[r2SCAN meta-GGA] LaNbSe4 in P2/c: calculated band gap = 0.75 eV